Within PET-OMat-S (machine-learned potential), RbKMoCl4Br2 (C2) is found to have a mean atomic volume of 31.2 Å^3/atom.
A titanium-on-vanadium substitution (Ti<sub>V</sub>) (5-fold site) in vanadium nitride V<sub>4</sub>N<sub>3</sub> (I4/mmm, no. 139) (1 in 20) was studied in LDA, where its near-Fermi-level density of states (DOS, window half-width ≈ 0.4 eV) equals 0.642 states/eV per atom.
Within r2SCAN, the gallium aluminum arsenide GaAl<sub>2</sub>As<sub>3</sub> (Cm, no. 8) (remark: doubtful) is found to have a CBM effective mass of 0.33 m_e.
Within PBEsol, a nitrogen-on-oxygen substitution (NO) (next to 1 Nb) in ZrNbO<sub>4</sub>F (P222<sub>1</sub>, no. 17) (1 in 16) is found to have a substitutional energy of 5.33 eV.
Within SevenNet-0 (machine-learned potential), the (001) surface of lithium superoxide (LiO<sub>2</sub>) (Pbca, no. 61) (3.7 Å film) (remark: doubtful) is found to have a specific surface energy of 0.36 J/m^2.
The (010) surface of Ba6PdAg5 (Cmmm) (16.7 Å film) was studied in MACE-MPA-0 (machine-learned potential), where its specific surface energy equals 0.34 J/m^2.
Cd2Si2As3P (C2) was studied in PET-OMAD-S (machine-learned potential), where its mean atomic volume equals 23.0 Å^3/atom.
A neutral Te vacancy (site 3 of 8) in BeCd2Zn5Te8 (R3m) (48-atom cell) was studied in M11, where its calculated widest band gap in the vicinity of the Fermi level equals 6.330 eV and its calculated E<sub>gap</sub> (HOMO-LUMO) equals 6.330 eV.
A neutral zinc-site vacancy (VZn) (site 2 of 2) in manganese zinc oxide MnZn<sub>2</sub>O<sub>3</sub> (Cc, no. 9) (36-atom cell, from the pure elements) was studied in r2SCAN, where its formation enthalpy equals 3.42 eV.
MoWSi<sub>6</sub>C<sub>8</sub> (Amm2, no. 38) was studied in MACE-MPA-0 (machine-learned potential), where its formation enthalpy equals 0.11 eV/atom.
Within HSE06, a vanadium-on-titanium substitution (site 2 of 2) in HfTi<sub>2</sub>SiO<sub>8</sub> (Cmm2, no. 35) (1 in 4) is found to have a substitutional energy of 1.91 eV.
Within PBEsol, a phosphorus-on-germanium substitution (PGe) (site 3 of 6) in SnSi<sub>3</sub>CGe<sub>3</sub> (Pm, no. 6) (1 in 12) is found to have a substitutional energy of -0.14 eV.